Calculations on Al on Ga's site near the interface of amorphous Al2O3 on β-Ga2O3(-201) (2.3 Å into β-Ga2O3 from interface 1) with HISS (remark: one site in one model; shallow levels aren't counted) yield a stable charge across the gap of β-Ga2O3 of 0.00 e.